{"compound": "Ca2PtSi", "space_group": "R3m, No. 160", "system": "Ir-on-Pt substitution, 1 in 7", "method": "PET-OMat-S (machine-learned potential)", "substitution energy [eV]": 0.57}
{"compound": "Zr3AlC2 MAX phase", "space_group": "P6_3/mmc, No. 194", "system": "Bi-on-Zr substitution (6-fold site), 1 in 18", "method": "DFT (PBEsol)", "substitution energy [eV]": 7.19}
{"compound": "ZrTi5C6", "space_group": "C2/m, No. 12", "system": "N-on-C substitution (site 1 of 2), 1 in 18", "method": "DFT (PBEsol)", "substitution energy [eV]": -2.30}
{"compound": "Y6As2PTe3", "space_group": "P-1, No. 2", "system": "Cl-on-Te substitution (site 2 of 2), 1 in 9", "method": "r2SCAN+SOC", "remark": "doubtful: it includes the strain energy of another functional's geometry", "substitution energy [eV]": 0.03}
{"compound": "alpha-Na2UO4", "system": "Mg-on-Na substitution, 1 in 8", "method": "HSE06 hybrid DFT", "substitution energy [eV]": -0.31}
{"compound": "Ti3CN2", "space_group": "P2_1/m, No. 11", "system": "Ge-on-C substitution, 1 in 4", "method": "SG4", "remark": "doubtful: it includes the strain energy of another functional's geometry", "substitution energy [eV]": 4.43}
{"compound": "zircon GdVO4", "system": "Ba-on-Gd substitution, 1 in 6", "method": "BEEF-vdW", "remark": "doubtful: it includes the strain energy of another functional's geometry", "substitution energy [eV]": 4.70}
{"compound": "La2Rh3CuGa4", "space_group": "P-4m2, No. 115", "system": "Sn-on-Ga substitution (site 2 of 3), 1 in 16", "method": "SOGGA", "substitution energy [eV]": 0.11}
{"compound": "In2Al2PAs3", "space_group": "Amm2, No. 38", "system": "Sn-on-As substitution (site 1 of 2), 1 in 12", "method": "r2SCAN meta-GGA", "substitution energy [eV]": 2.21}
{"compound": "TaWV2S8", "space_group": "Pmm2, No. 25", "system": "Sb-on-vanadium substitution (site 1 of 2), 1 in 4", "method": "PET-OMat-S (machine-learned potential)", "remark": "doubtful: it includes the strain energy of another functional's geometry", "substitution energy [eV]": 4.45}
{"compound": "TaRuP", "space_group": "Pnma, No. 62", "system": "Ir-on-Ru substitution, 1 in 8", "method": "r2SCAN meta-GGA", "substitution energy [eV]": 0.24}
{"compound": "Ba4Ti3O10", "space_group": "Fmm2, No. 42", "system": "vanadium-on-Ti substitution (site 1 of 2), 1 in 6", "method": "r2SCAN meta-GGA", "substitution energy [eV]": 2.37}